First-principles data

We ran r²SCAN on the (11-20) surface of TiHfCN [R3m] (4.7 Å film) and found that its E_vac − EF is 3.39 eV.
When NbN (phase not stated) is measured, the work function is 3.92 eV. We ran r²SCAN on the (11-20) face of WC-type niobium nitride (7.4 Å slab) and found that its E_vac − EF is 4.14 eV.
When the (010) face of titanium monosilicide [Cmmm] (6.3 Å slab) is calculated with revPBE, the E_vac − EF is 3.43 eV.
When the (10-10) face of Ti₂NbAl₃ [P-3m1] (7.8 Å slab) is calculated with GGA-PBE, the E_vac − EF is 4.00 eV.
We ran LDA on a two-dimensional (2D) nanosheet of ordered HfTe₁.₅S₁.₅ [Pm] (number of layers: 1) (remark: doubtful) and found that its E_vac − EF is 4.88 eV.
We ran GGA-PBEsol on the (010) face of BaSrBi [Imm2] (8.0 Å slab) and found that its E_vac − EF is 2.77 eV.
We ran GGA-PBE on a slab model of the (100) surface of LaMnAs (~8 Å thick, indexed on the ordered crystal's axes, outermost La replaced by Y) and found that its E_vac − EF is 3.21 eV.
When the (101) face of MoNi [P4/mmm] (12.8 Å slab) is calculated with vdW-DF-cx, the E_vac − EF is 4.72 eV.
In the lab, NiSi2 (Fm-3m) shows a work function of 5.03 eV. We ran r²SCAN on the (100) face of nickel disilicide [I4/mcm] (11.0 Å slab) and found that its E_vac − EF is 5.04 eV.
We ran vdW-DF2 on a two-dimensional (2D) nanosheet of Hf₃S₂Se₂Te₂ [C2/m] (2 ML) and found that its E_vac − EF is 5.05 eV.
When a slab model of the (10-10) surface of NiCu₂Al₃ (~7 Å thick ({211} of the parent cubic lattice), outermost Al replaced by Sn) is calculated with GGA-PBEsol, the E_vac − EF is 4.41 eV.
When the (100) surface of PdNiGe2 [Pmn21] (3.5 Å film) is calculated with GGA-PBEsol, the E_vac − EF is 4.87 eV.
We ran GGA-PBEsol on the (100) face of Ca₂Au₂Pb [P4/mbm] (11.9 Å slab) and found that its E_vac − EF is 2.98 eV.
We ran GGA-PBEsol on the (001) face of WMo₂ [Fmmm] (13.3 Å slab) and found that its E_vac − EF is 4.66 eV.
When a slab model of the (001) surface of strontium disilicide (~8 Å thick, outermost Si replaced by Ge) is calculated with GGA-PBEsol, the E_vac − EF is 3.63 eV.
Measurements on TaN (phase not stated) find a work function of 4.3 eV (film, approximate, gate metal). We ran GGA-PBEsol on the (10-11) face of ε-tantalum nitride [P-62m] (4.9 Å slab) and found that its E_vac − EF is 4.02 eV.
When selenium-site bismuth (Bi_{Se}) in a sheet of WSSe (doped with 25% bismuth) is calculated with r²SCAN (remark: doubtful), the E_vac − EF is 4.55 eV.
Measurements on ZrN (Fm-3m) find a work function of 3.9 eV. We ran GGA-PBEsol on the (110) face of B1 zirconium nitride (9.7 Å slab) and found that its E_vac − EF is 2.79 eV.
When the (010) face of TiNbO₄ [Cmmm] (13.6 Å slab) is calculated with GGA-PBE, the E_vac − EF is 4.42 eV.
We ran LDA on aluminum-site cadmium (Cd_{Al}) in a sheet of aluminum chloride (substituted fraction x = 1/8) and found that its E_vac − EF is 7.92 eV.
When the (11-20) face of TiCrC₂ [R-3m] (4.4 Å slab) is calculated with GGA-PBEsol (remark: doubtful), the E_vac − EF is 4.33 eV.
We ran GGA-PBE on the (0001) face of MnFe₂ [P-3m1] (9.5 Å slab) (remark: doubtful) and found that its E_vac − EF is 3.66 eV.
We ran GGA-PBE on the (010) surface of CuSc [Cmcm] (9.9 Å film) and found that its E_vac − EF is 3.46 eV.
When the (10-10) face of Ir₂AlSi₂ [P-3m1] (7.1 Å slab) is calculated with GGA-PBEsol, the E_vac − EF is 4.85 eV.
We ran GGA-PBEsol on the (001) surface of TiTa2N3 [I4/mmm] (6.5 Å film) and found that its E_vac − EF is 3.20 eV.
When the (110) surface of B2 AuMg [Pm-3m] (18.4 Å film) is calculated with PBE+D3(BJ), the E_vac − EF is 4.13 eV.
When the (100) surface of Ca6AuMg [C2/m] (11.8 Å film) is calculated with GGA-PBEsol, the E_vac − EF is 1.61 eV.
When the (010) face of orthorhombic copper germanium selenide [Imm2] (11.9 Å slab) is calculated with GGA-PBEsol, the E_vac − EF is 4.47 eV.
When the (10-10) face of TiCrP [P-62m] (22.2 Å slab) is calculated with LDA (remark: doubtful), the E_vac − EF is 3.87 eV.
When the (100) face of TiGeSb [P4/nmm] (9.2 Å slab) is calculated with GGA-PBEsol, the E_vac − EF is 4.30 eV.
Experimentally, TaAl3 (phase not stated) has a work function of 3 eV (1500 K, approximate). We ran rSCAN on the (100) face of D022 tantalum trialuminide (9.7 Å slab) and found that its E_vac − EF is 4.49 eV.
We ran WC on a two-dimensional (2D) nanosheet of titanium tribromide and found that its E_vac − EF is 4.91 eV.